First-principles data

Within HSE06 hybrid DFT, the (11$\bar{2}$0) surface of ordered CdS$_{0.4}$Se$_{0.6}$ [R3m, rhombohedral] (6.3 Å film) is found to have an ionization potential (IP) of 6.26 eV.

Sn on the Ge site (Sn$_\text{Ge}$) in CdZnGeO$_{4}$ [I2$_{1}$2$_{1}$2$_{1}$, orthorhombic] (1 in 4) was studied in PET-MAD-S 1.6 (machine-learned potential), where its substitution energy E$_{sub}$ equals 1.14 eV.

Li on the Zn site (Li$_\text{Zn}$) (site 1 of 4) in ordered Cd$_{0.5}$Zn$_{0.5}$S$_{0.875}$Te$_{0.125}$ [Pm, monoclinic] (1 in 8) was studied in HSE06 hybrid DFT, where its calculated gap between the highest occupied and lowest unoccupied levels equals 0.000 eV.

SrHN [Pnma, orthorhombic] was studied in PET-OMat-S (machine-learned potential) (remark: doubtful: it relaxed to a cell whose proportions differ from the given one's by over 8%), where its formation enthalpy equals -0.73 eV atom⁻¹.